Task: estimate the r2SCAN+rVV10 result for the band of the O-H stretch of OH bonded to Si (one mode per cell) at the reacting site after the step O-H* + MoCl5 → O-MoCl4* + HCl on α-cristobalite SiO2(101) slab bearing 4.9 single silanols (≡Si-OH) per square nanometer of surface (supercell cross-section 1.6 nm²) (remark: not checked against measurements; the product may have lower forms).
Answer: infrared band strength per cell for out-of-plane polarisation 8.1 km/mol